Crystal, System, Theory, Remark, Result
boron at the [1-10] tilt Σ11 (113) symmetric coincidence-site-lattice grain boundary in FCC Rh, solute concentration at the boundary of 1 atom/0.84 nm², PBEsol, only its sign in r2SCAN was checked against measurements, "change in Griffith work of interfacial separation per solute atom (Rice-Wang, negative if embrittling), solute at the energetically preferred site on either fracture surface -0.03 eV"
"F at the Mo/TaN coincidence phase boundary, (110) plane of Mo against the Ta-terminated (0001) plane of WC-type TaN", "1 solute per 1.05 nm², 15:14 surface unit cell match, twist angle 0.4°, TaN strain 1.4% and -0.7%", RPBE, "the same calculation in r2SCAN missed its lab check; an idealized interface, with no sites tried inside the TaN", "Δ(2γ_int) per solute atom in the Rice-Wang model, solute on the TaN fracture surface (negative = embrittling) -4.50 eV"
substitutional Ta on Mo sites at the (112)[1-10] symmetric tilt grain boundary of C11b-MoSi₂, solute concentration at the boundary of 1 atom/0.82 nm², RPBE, not checked against measurements, "change in Griffith work of interfacial separation per solute atom (Rice-Wang, negative if embrittling), solute at the energetically preferred site on either fracture surface 0.46 eV"
Cl substituting for Ti at the coincidence interface of C54 TiSi2(001) with Ti-terminated TiN(111), "one solute atom per 1.38 nm², matched at 7:19 surface cells, rotated by 4.2°, TiN strained by -3.1% and -3.6%, with a the shortest axis and c the longest", r2SCAN, "this method missed its lab check; an idealized interface, with no sites tried inside the TiN; the host has moments that may be an artifact; the interface was relaxed in a higher electronic state; the conductor would break within itself first", "Δ(2γ_int) per solute atom in the Rice-Wang model, solute on the TiN fracture surface (negative = embrittling) -3.94 eV; W_sep(segregated) − W_sep(clean) per unit area, solute on the TiN fracture surface -0.46 J/m²"
Sn at the Σ5 symmetric tilt grain boundary with [001] tilt axis and (210) GB plane in bcc Mo, solute concentration at the boundary of 1 atom/0.89 nm², PBEsol, only its sign in r2SCAN was checked against measurements, "change in Griffith work of interfacial separation per solute atom (Rice-Wang, negative if embrittling), solute at the energetically preferred site on either fracture surface -2.06 eV"
Mg at the Rh(111)/α-quartz SiO₂(0001) coincidence interface with O-terminated SiO₂, "1 solute per 0.81 nm², 13:4 surface unit cell match, twist angle 13.9°, SiO₂ strain -1.5% and -1.5%", PBEsol, "the same calculation in r2SCAN missed its lab check; an idealized interface, with no sites tried inside the SiO2; a lower, rearranged form isn't counted; the fracture surfaces are metastable; the bare oxygen-rich face may have a lower form", "Rice-Wang change in work of separation per solute atom, solute on the Rh fracture surface (negative if embrittling) 0.19 eV"
hcp Ru (20-21)[1-210] symmetric tilt grain boundary containing N, solute concentration at the boundary of 1 atom/0.72 nm², r2SCAN, only its sign was checked against measurements; the host has moments that may be an artifact, "change in Griffith work of interfacial separation per solute atom (Rice-Wang, negative if embrittling), solute at the energetically preferred site on either fracture surface -1.65 eV; segregation-induced change in ideal work of fracture per unit area, solute at its most stable site on either fracture surface -0.37 J/m²"
phosphorus substituted for aluminum at the coincidence-site-lattice (CSL) interface of Al₃Sc(111) and Ti(0001), "one impurity atom per 0.87 nm², near-coincidence match of 1:4 surface cells, in-plane rotation 0°, misfit accommodated by straining the titanium -1.6% and -1.6%", r2SCAN, "this method missed its lab check; an idealized interface, with no sites tried inside the Ti; a lower structure may exist; a lower, rearranged form isn't counted; the conductor would break within itself first", "Rice-Wang change in work of separation per solute atom, solute on the Ti fracture surface (negative if embrittling) -0.33 eV; ΔW_sep (solute on the Ti fracture surface) -0.06 J/m²"
Sn at the coincidence interface of Cu(111) with N-terminated WC-type TaN(0001), "one solute atom per 0.66 nm², matched at 4:3 surface cells, rotated by 30°, TaN strained by -0.6% and -0.6%", r2SCAN, "this method missed its lab check; an idealized interface, with no sites tried inside the TaN; may not be fully relaxed; the fracture surfaces are metastable", "Rice-Wang change in work of separation per solute atom, solute on the Cu fracture surface (negative if embrittling) -1.56 eV; ΔW_sep (solute on the Cu fracture surface) -0.38 J/m²"
interstitial B at the coincidence interface of tetragonal MoSi2(110) with β-Si3N4(0001), "1 solute per 0.53 nm², 3:1 surface unit cell match, twist angle 29.9°, Si₃N₄ strain 3.1% and 2.8%", PBEsol, "the same calculation in r2SCAN missed its lab check; an idealized interface, with no sites tried inside the Si3N4; the fracture surfaces are metastable", "Δ(2γ_int) per solute atom in the Rice-Wang model, solute on the MoSi₂ fracture surface (negative = embrittling) 1.56 eV"
Si_Ru at the Σ5 (210)[001] STGB of CsCl-type RuAl, solute concentration at the boundary of 1 atom/1.19 nm², r2SCAN, not checked against measurements; the host has moments that may be an artifact, "change in Griffith work of interfacial separation per solute atom (Rice-Wang, negative if embrittling), solute at the energetically preferred site on either fracture surface -0.89 eV; segregation-induced change in ideal work of fracture per unit area, solute at its most stable site on either fracture surface -0.12 J/m²; energy to transfer the solute from a substitutional site in bulk RuAl to its most stable site on either fracture surface -3.21 eV"
Ru-for-Ni substitution at the Σ9 (221)[1-10] STGB of CsCl-type NiAl, solute concentration at the boundary of 1 atom/0.74 nm², PBEsol, not checked against measurements; the cut leaves faces that lie above the crystal's plain ones, "change in Griffith work of interfacial separation per solute atom (Rice-Wang, negative if embrittling), solute at the energetically preferred site on either fracture surface -0.11 eV"
Mn impurity at the Σ5 (310)[001] symmetric tilt grain boundary in face-centered cubic Cu, solute concentration at the boundary of 1 atom/0.81 nm², RPBE, only its sign in r2SCAN was checked against measurements, "change in Griffith work of interfacial separation per solute atom (Rice-Wang, negative if embrittling), solute at the energetically preferred site on either fracture surface 0.50 eV"
P substituting for Si at the coincidence interface of tetragonal MoSi₂(110) with Ti-terminated TiN(111), "1 solute per 0.71 nm², 4:9 surface unit cell match, twist angle 0.1°, TiN strain 0.9% and 0.6%", PBEsol, "the same calculation in r2SCAN missed its lab check; an idealized interface, with no sites tried inside the TiN; the conductor would break within itself first", "Δ(2γ_int) per solute atom in the Rice-Wang model, solute on the TiN fracture surface (negative = embrittling) -0.19 eV"
interstitial B at the coincidence interface of tetragonal WSi2(110) with Ti-terminated TiN(111), "one solute atom per 0.71 nm², matched at 4:9 surface cells, rotated by 0.2°, TiN strained by 1.2% and 0.4%", PBEsol, "the same calculation in r2SCAN missed its lab check; an idealized interface, with no sites tried inside the TiN; the conductor would break within itself first", "Δ(2γ_int) per solute atom in the Rice-Wang model, solute on the WSi₂ fracture surface (negative = embrittling) -0.13 eV"
Sn at the Cu(111)/Al-terminated wurtzite AlN(0001) coincidence interface, "1 solute per 0.72 nm², 13:9 surface unit cell match, twist angle 13.9°, AlN strain -2.2% and -2.2%", RPBE, "the same calculation in r2SCAN missed its lab check; an idealized interface, with no sites tried inside the AlN; the conductor would break within itself first; includes a transfer of charge that parted faces wouldn't have", "Δ(2γ_int) per solute atom in the Rice-Wang model, solute on the AlN fracture surface (negative = embrittling) -1.25 eV"